Simulation summary

r2SCAN+rVV10 gives the (10-13) surface plane of Ge3 I6 Te8 W4 (P312) (remark: perhaps lowered by a distortion) a γ_surf of 0.40 J m-2. r2SCAN predicts that the (2-1-16) surface plane of As6 Si12 W1 (R-3) has a γ_surf of 0.54 J m-2. r2SCAN+rVV10 predicts that the (20-1) surface plane of Bi2Mo3Te3 (bismuth molybdenum telluride) (P2_1/m) (remark: perhaps lowered by a distortion) has a γ_surf of 0.23 J m-2. r2SCAN gives the (105) surface plane of Ni2Be6Si (nickel beryllium silicide) (I4_1/amd) (spin polarization neglected) a γ_surf of 2.08 J m-2. PBEsol gives the (111) surface plane of NbV3O (niobium vanadium oxide) (P4/mmm) a γ_surf of 2.82 J m-2. r2SCAN gives the (111) surface plane of intermetallic Fe3Cu (Fm-3m) a γ_surf of 2.36 J m-2. r2SCAN gives the (10-10) surface plane of Ta3N (tantalum nitride) (R-3c) a γ_surf of 2.82 J m-2. r2SCAN gives the (10-1) surface of K4ZnSeS2 (P-1) a γ_surf of 0.25 J m-2. r2SCAN predicts that the (01-18) surface of Ti3Nb2C3N2 (R3m) has a γ_surf of 2.48 J m-2. r2SCAN gives the (0001) surface plane of La2AlI2 (lanthanum aluminum iodide) (P-3m1) a γ_surf of 0.02 J m-2. r2SCAN predicts that the (110) surface plane of intermetallic FeNi2Pt (Cmcm) has a γ_surf of 2.10 J m-2. r2SCAN gives the (10-10) surface plane of intermetallic Os2TiAl (P6_3/mmc) a γ_surf of 2.09 J m-2. r2SCAN predicts that the (100) surface of TiTa3C4 (Pm-3m) has a γ_surf of 1.69 J m-2. r2SCAN+rVV10 predicts that the (001) surface plane of CsInSb4 (cesium indium antimonide) (Pnma) has a γ_surf of 0.49 J m-2. r2SCAN+rVV10 predicts that the (0001) surface plane of K2Cu3Se3 (potassium copper selenide) (P6_3/mcm) has a γ_surf of 0.39 J m-2. r2SCAN predicts that the (0001) surface plane of MgBe2V2O8 (magnesium beryllium vanadium oxide) (P-3) has a γ_surf of 0.71 J m-2. r2SCAN predicts that the (10-11) surface plane of BaRu3Ge2 (barium ruthenium germanide) (P6/mmm) has a γ_surf of 1.42 J m-2. r2SCAN predicts that the (011) surface of Cu2GeTe3 (Pnma) has a γ_surf of 0.28 J m-2. r2SCAN gives the (11-2) surface plane of Ca2BiNbO6 (calcium bismuth niobium oxide) (P2_1/c) a γ_surf of 0.74 J m-2. r2SCAN predicts that the (001) surface plane of Ga2 O5 Si1 (P-1) has a γ_surf of 0.95 J m-2. r2SCAN gives the (110) surface of MoTc4Si3 (Cmcm) a γ_surf of 2.28 J m-2. r2SCAN gives the (101) surface plane of Ca1 Ge1 N2 (P4_12_12) a γ_surf of 1.27 J m-2. r2SCAN gives the (10-1) surface plane of SmAcBe2O5 (samarium actinium beryllium oxide) (C2) a γ_surf of 1.16 J m-2. r2SCAN predicts that the (0001) surface plane of Hf2 In1 N3 Na2 O2 (R-3m) (remark: may be polar) has a γ_surf of 1.10 J m-2.